- Y2TaNbO8 [C2, no. 5], -3% uniaxial strain along [010]: DFT (r2SCAN) volume 12.1 A^3/atom